With HSE, we obtain for the Au–In complex (AuSi–InSi) in diamond cubic elemental silicon [Fd-3m] (ground-state configuration in each charge state) a change in charged-state formation energy at EF = VBM, q = -1, hydrostatic ΔV/V = -1.5% of 130 meV, a change in charged-state formation energy at EF = VBM, q = -1, hydrostatic ΔV/V = +1.5% of -130 meV, a change in defect formation energy at -2% biaxial strain in the (001) plane, most favorable orientation, charge state -1, Fermi level at the VBM of -21 meV, a change in defect formation energy at +2% biaxial strain in the (001) plane, most favorable orientation, charge state -1, Fermi level at the VBM of -497 meV, a formation enthalpy change of the defect in charge state -1 with uniaxial loading along [110] to -1% strain, preferred orientation, Fermi energy at the valence-band edge of -96 meV and a formation enthalpy change of the defect in charge state -1 with uniaxial loading along [110] to +1% strain, preferred orientation, Fermi energy at the valence-band edge of -190 meV.